aqueous [TeOF4(OH)]⁻, octahedral, singlet
functional: ωB97M-V/SMD//B3LYP-D4 with no outer waters
intrinsic atomic orbital charge on Te: 2.95 e
mean intrinsic atomic orbital charge per F ligand: -0.61 e
intrinsic atomic orbital charge on the oxo ligand: -1.07 e
intrinsic atomic orbital charge on the hydroxide ligand: -0.44 e
intrinsic atomic orbital charge on the most positive H: 0.425 e